Simulation summary

| Crystal | Symmetry | Case | Method | Remark | Total magnetic moment per atom [μB per atom] |
|---|---|---|---|---|---|
| Ba2ScRuO6 | R-3m, No. 166 | keeping the Ba2LaRuO6 lattice | HSE06 | - | 0.3 |
| MnCu4In | F-43m, No. 216 | under uniaxial strain of +3% in the [110] direction | SCAN+rVV10 | - | 0.7 |
| Cu2MnSbS4 | I-42m, No. 121 | - | HSE06 | - | 0.5 |
| ZrVBr6 | P-31m, No. 162 | - | optPBE-vdW | - | 0.0 |
| FeRu2In | R-3m | - | optB88-vdW | - | 0.0 |
| La2FeZnO6 | R-3, No. 148 | at a pressure of 10 GPa | AM05 | - | 0.2 |
| MnNi2CuN | P4/mmm, No. 123 | - | HSE06 | not the ground state | 1.0 |
| MgMn2HgTe4 | Pm, No. 6 | - | PBEsol | not the ground state | 1.2 |
| Ba2V3O9 | P2_1, No. 4 | -1% equibiaxial strain in (001) | BEEF-vdW | - | 0.1 |
| CoGe2I6 | C2/m | - | rVV10 | - | 0.3 |
| PtNi5 | P-6m2, No. 187 | +1.5% equibiaxial strain in (0001) | r2SCAN | doubtful: the cells may be in different spin or electronic states, so their differences needn't come from the stated change | 0.7 |
| CuV2O6 | P-1, No. 2 | uniaxially strained by +1% along [001], zero transverse strain | HSEsol | - | 0.1 |
| Gd3GaO6 | R3, No. 146 | - | AM05+U+SOC | - | 2.1 |
| VMn3Sn2C2 | P3m1, No. 156 | - | LDA | - | 0.7 |
| Zr2VFe3 | R-3m | - | r2SCAN+rVV10 | doubtful | 0.6 |
| AuCrS2 | R-3m, No. 166 | -2% equibiaxial strain in (10-10) | r2SCAN | - | 0.0 |